DFT results

compound & space group & system & method & remark & result \\
\hline
otherwise hydrogen-covered 4H-SiC(000-1) & - & reaction N2(g) → N2* (addition to dangling bonds; one N atom bonds to each site) at two neighbouring top atoms (bare C and bare C), 0.98 nm² cell & RPBE//r²SCAN+rVV10 & r2SCAN+rVV10 missed its lab check on barriers; a spin crossing wasn't calculated; its electronic state is in doubt & activation barrier (from the adsorbed state) 0.76 eV; transition-state energy (relative to the separated reactants) 0.84 eV; reverse barrier (from an intermediate) 0.75 eV; overall barrier (largest rise from any state to a later one) 0.84 eV \\
the gas-phase dissociative ionization e⁻ + InCl(NMe2)2 → InCl(NMe2)⁺ (as loosely held pieces) + NMe2 + 2 e⁻ & - & - & B2GP-PLYP-D3(BJ)//ωB97X-D3(BJ) & not checked against measurements & thermochemical threshold energy at 0 K 7.48 eV \\
insertion channel of the gas-phase SiCl2 + SiBr4 reaction leading to SiBr3SiBrCl2 & - & - & transition-state theory with Eckart tunneling on PW6B95-D3(BJ)//ωB97X-D3(BJ) & the same calculation in ωB97M-V missed its lab check on rates; may be far slower at low pressure & log10 of the rate constant in cm³ molecule⁻¹ s⁻¹ (100 °C, high-pressure limit) -19.2; log10 of the rate constant in cm³ molecule⁻¹ s⁻¹ (200 °C, high-pressure limit) -18.3; log10 of the rate constant in cm³ molecule⁻¹ s⁻¹ (300 °C, high-pressure limit) -17.7; log10 of the rate constant in cm³ molecule⁻¹ s⁻¹ (400 °C, high-pressure limit) -17.2 \\
amorphous In-Ga-Zn oxide (In:Ga:Zn = 1:3:2) & - & Zn atom (bonded to 4 O; 2.67 Å from the defect) at an O vacancy holding one H (charge -1; as H on metal; the missing O was bonded to 1 In, 1 Ga and 1 Zn; nearest metals Zn at 1.5 Å, Ga at 1.6 Å, In at 2.4 Å, Ga at 3.1 Å and Zn at 3.3 Å) & r²SCAN & such values missed their lab check; a learned potential made the glass; the structure isn't a minimum in HSE06; metals trap two of the electrons, and in HSE06 such forms are almost never as stable as charge +1 & quadrupole coupling C_Q of ⁶⁷Zn -12.0 MHz; field-gradient asymmetry η 0.60 \\
AlN (wurtzite), Y content 41.7% of cation sites & - & stress-free, one quasi-random Al28Y20N48 cell, lowest unconstrained path found for polarization reversal in 48 formula units & r²SCAN+rVV10 & not checked against measurements & switching barrier 32.9 meV per formula unit \\
S substituting for Si at the coincidence interface of Si-terminated CoSi2(111) with two sheets of graphene & - & one solute atom per 1.10 nm², matched at 3:7 surface cells, rotated by 10.9°, graphene strained by 0.1% and 0.1% & r²SCAN+rVV10 & not checked against measurements; an idealized interface, with no sites tried inside the graphene & segregation energy from a substitutional site in bulk CoSi2 (negative if bound) (most stable site) -1.93 eV \\
gas-phase dissociative electron attachment e⁻ + ZnMe(Me-amd) → ZnMe + Me-amd⁻ & - & Me-amd: N,N'-dimethylacetamidinato & PBE0-D3(BJ)//ωB97X-D3(BJ) & not checked against measurements & thermochemical threshold energy at 0 K 1.95 eV \\
Si(111), with one H on each top Si atom & - & etch step (*Si)Ge(OH)3 + HF(g) → *SiH + GeF(OH)3(g) (HF breaking the last Ge-Si back bond), 1.15 nm² cell & transition-state theory on HSE06-D3(BJ)//r²SCAN+rVV10 with a CCSD(T) cluster correction & r2SCAN+rVV10 missed its lab check on barriers & log10 of the rate of crossing the barrier in s⁻¹ (from the gas at 1 Torr, per free site, 25 °C) -28.1; log10 of the rate of crossing the barrier in s⁻¹ (from the gas at 1 Torr, per free site, 250 °C) -15.3; log10 of the rate of crossing the barrier in s⁻¹ (from the gas at 1 Torr, per free site, 600 °C) -8.4; log10 of the rate constant of crossing the barrier in s⁻¹ (from the adsorbed state, 25 °C) -25.3; log10 of the rate constant of crossing the barrier in s⁻¹ (from the adsorbed state, 250 °C) -9.3; log10 of the rate constant of crossing the barrier in s⁻¹ (from the adsorbed state, 600 °C) -0.7 \\
hydrogenated amorphous silicon carbonitride (a-SiCN:H, 39 at.% H, Si36N22C28H54 cell) & - & reaction Si-H + HF → Si-F + H2 of one molecule with one Si-H bond, at one 1.5 Å bond picked for a low transition state, with the attacked Si bonded to 1 H, 2 N and 1 C, and the leaving H to 1 Si & r²SCAN+rVV10 & the glass is a bond-switching model; the highest of 2 saddles & calculated gap of the cell at Γ (at the transition state) 3.85 eV \\
monoclinic HfO2 & P21/c & interstitial Mo, net spin 1 μB at charge +5 and 2 μB at charge +4 & HSE & the spin is unsure; an unsure charge correction; such values missed their lab check & emission width at 0 K (electron capture at charge +5) 0.53 eV \\
cubic Ir3 Nb1 & Pm-3m & r2SCAN structure & LAK & - & mean Fermi velocity 8.07 ×10⁵ m/s \\
monoclinic InGaZnO4 (indium gallium zinc oxide) & P2/m & pair made of a gallium-on-zinc antisite defect and a nitrogen dopant on an oxygen site, Ga and Zn ordered in rows, charge 0, on the O site with 2 Ga at 1.89 to 1.90 Å and 2 Zn at 1.99 to 2.34 Å & r²SCAN & - & Bader charge of Ga (one atom 1.0 Å from the defect's centre) 1.90 e; Bader charge of O (mean over 3 atoms 2.2 Å from the defect's centre) -1.32 e; Bader charge of Ga (mean over 2 atoms 2.4 Å from the defect's centre) 1.82 e; Bader charge of Zn (one atom 2.4 Å from the defect's centre) 1.26 e; Bader charge of O (one atom 3.0 Å from the defect's centre) -1.29 e; Bader charge of O (mean over 2 atoms 3.4 Å from the defect's centre) -1.30 e \\
amorphous Al2O3 with 7.2 OH per nm² & - & reaction O-H* + MoO2Cl2 → O-MoO2Cl* + HCl at a full inhibitor layer of CF3COOH (bound by CF3COOH + OH* → C2O2F3* + H2O; 3.6 per nm²), less one molecule per cell,, 1.11 nm² cell, gas at 10 Pa & transition-state theory on optB88-vdW//r²SCAN+rVV10 & not checked against measurements; one patch of a glass that a learned potential made; the slab has a lower form; with estimated vibrations & log10 of the net rate per site in s⁻¹, ignoring competing reactions (250 °C) 1.5; log10 of the net rate per site in s⁻¹, ignoring competing reactions (400 °C) 0.8; log10 of the net rate per site in s⁻¹, ignoring competing reactions (550 °C) 0.4 \\
Ge–Si bond cleavage by aqueous OH⁻ in Ge(OSiH3)2(SiH3)-SiH3 (a cluster model of SiGe beneath its native oxide) & - & 3 further explicit waters, etchant at 1 mol/L, an alternative to the lowest path found, associative path & ωB97M-V/SMD//B3LYP-D4 & this method missed its lab check; ωB97M-V's barriers for Ge and SiGe are far above those from measured etch rates & Gibbs energy barrier at 25 °C (largest rise from the reactants or any minimum reached first) 74.6 kJ/mol \\
a-In-Zn-O (cation ratio In:Zn = 2:1) & - & O atom (bonded to 1 In and 3 Zn at 1.87 to 2.31 Å), defect-free, quenched sample 1 & r²SCAN with semicore states & such values missed their lab check; a learned potential made the glass & quadrupole coupling C_Q of ¹⁷O 2.52 MHz \\
Mo3NiB3 & Cmcm & r2SCAN structure, axes a < b < c & HSE06 + Boltzmann transport with a constant mean free path & the same calculation in r2SCAN missed its lab check & apparent carrier density from the size of the mean Hall coefficient at 295 K 2.36 ×10²² cm⁻³; Hall mobility at 295 K per nm of mean free path 1.78 cm²/(V s) \\